rev-vdW-DF2 run on SnGe7Se8 [Pm], neutral Se vacancy (site 8 of 8), 32-atom cell, from the pure elements (remark: doubtful: it includes the strain energy of another functional's geometry) finished: formation energy E_f = 2.41 eV
PBEsol run on trigonal Si₃C [P3̄m1], neutral Si vacancy (next to 4 Si), 32-atom cell, Si-rich (remark: doubtful) finished: formation energy E_f = 0.00 eV
PBEsol run on tetragonal Nb-Cu compound Nb₃Cu [P4/nmm], neutral Cu-on-Nb antisite defect (next to 1 Cu and 13 Nb), 32-atom cell, Cu-rich finished: formation energy E_f = 0.69 eV
PBEsol run on rhombohedral Ag₃Bi₃ZrS₈ (silver bismuth zirconium sulfide) [R3̄m], neutral Ag-on-S antisite defect (5-fold site), 30-atom cell, from the pure elements finished: formation energy E_f = 2.13 eV
PBEsol run on GaAlSe3 [R3c], neutral Ga-on-Al antisite, 30-atom cell, from the pure elements (remark: doubtful) finished: formation energy E_f = 0.95 eV
SCAN run on monoclinic Mo₄SSe₂Te₅ [Cm], neutral Mo vacancy (site 3 of 4), 24-atom cell, from the pure elements (remark: doubtful: it includes the strain energy of another functional's geometry) finished: formation energy E_f = 3.49 eV
PBEsol run on orthorhombic Sr₂AgGeSi₂ [Fmmm], neutral Ge-on-Si antisite defect, 24-atom cell, from the pure elements finished: formation energy E_f = -0.09 eV
GAM run on tetragonal Cd₅STe₄ [I4̄m2], neutral interstitial Te, 30-atom cell, from the pure elements (remark: doubtful: it includes the strain energy of another functional's geometry) finished: formation energy E_f = 2.70 eV
PET-OMat-S (machine-learned potential) run on orthorhombic In₆P₅As [Pmm2], neutral P vacancy (site 3 of 3), 24-atom cell, from the pure elements finished: formation energy E_f = 2.10 eV
PBEsol run on monoclinic Cs₂SiS₃ [C2/m], neutral Si vacancy, 36-atom cell, from the pure elements finished: formation energy E_f = 4.23 eV
rVV10 run on trigonal Pt₃S₂Se₂Te₂ [P3m1], neutral Te-on-Pt antisite defect (next to 3 S and 3 Se), 36-atom cell, from the pure elements finished: formation energy E_f = 1.32 eV
r2SCAN run on Zn3Ga5 [R-3m], neutral Ga vacancy (next to 2 Ga and 4 Zn), 32-atom cell, Ga-rich (remark: doubtful) finished: formation energy E_f = 0.01 eV
PET-MAD-S 1.6 (machine-learned potential) run on tetragonal Y-Ir-Pd compound Y₅Ir₄Pd [P4/mmm], neutral Ir vacancy (site 1 of 2), 40-atom cell, from the pure elements finished: formation energy E_f = 1.27 eV
r2SCAN+SOC run on triclinic Au-In-Bi compound Au₄In₁₀Bi [P1̄], neutral Au vacancy (site 1 of 2), 30-atom cell, from the pure elements (remark: doubtful: it includes the strain energy of another functional's geometry) finished: formation energy E_f = 1.26 eV
PET-OMat-S+D3(BJ) (machine-learned potential) run on trigonal HfZrPtS₆ (hafnium zirconium platinum sulfide) [P3m1], neutral S vacancy (site 3 of 6), 36-atom cell, from the pure elements finished: formation energy E_f = 3.71 eV
HSE06 run on Sc₂Bi₂Sb₂Te₉, neutral Sb-on-Sc antisite defect (site 1 of 2) in a sheet, 30-atom cell, from the pure elements (remark: doubtful: it includes the strain energy of another functional's geometry) finished: formation energy E_f = 3.38 eV